Simulation summary

compound, symmetry, case, functional, remark, energy relative to the I4mm order [meV/atom]
AsCaLi2P, "Fmm2, no. 42", Fmm2 atomic arrangement, DFT-HSE06, doubtful: it includes the strain energy of another functional's geometry, -1.171
ordered Ba0.5Sr0.5Ca2PBi, "P4mm, no. 99", "P4mm ordered phase, 100% dissimilar pairs", DFT-HSE06, -, 3.767
ordered KCaAs0.25P0.75, "Pmm2, no. 25", -, PBE0, doubtful: it includes the strain energy of another functional's geometry, 0.110
SrLaVO4 (strontium lanthanum vanadium oxide), "Cmcm, no. 63", -, HISS, doubtful: it includes the strain energy of another functional's geometry, 8.400
intermetallic Ta3AgAu, "Cm, no. 8", -, DFT-HSE06, doubtful: it includes the strain energy of another functional's geometry, -2.510
ordered K0.25Rb0.75LiTe, "P-1, no. 2", -, DFT-HSE06, -, -0.261
Hf4Ag3PdCu4, Amm2, -, DFT-HSE06, doubtful: it includes the strain energy of another functional's geometry, -0.533
CsRbMgI4 (cesium rubidium magnesium iodide), "Cmmm, no. 65", -, DFT-HSE06, -, 0.099
BaSrHfS4 (barium strontium hafnium sulfide), "Cmmm, no. 65", -, HISS, doubtful: it includes the strain energy of another functional's geometry, 0.148
intermetallic W2IrRh3Al2, "Cmcm, no. 63", -, AM05, doubtful: it includes the strain energy of another functional's geometry, -0.750
intermetallic MgFePd6, "Cmmm, no. 65", -, vdW-DF2, doubtful: it includes the strain energy of another functional's geometry, 0.114
GeLa2Lu2OSi, "Cmcm, no. 63", -, DFT-HSE06, doubtful: it includes the strain energy of another functional's geometry, 0.549
BrF2I3Rb2, "Pmm2, no. 25", -, optB88-vdW, doubtful: it includes the strain energy of another functional's geometry, -8.524